PtZrTiS6, sheet, on the lattice of HfZrTiS6
functional: DFT (PBEsol)
harmonic mean of the directional hole effective masses: 0.461 m_0

SnGeSi2O8 (space group Immm), at 6 GPa
functional: mBJ
harmonic mean of the directional hole effective masses: 1.512 m_0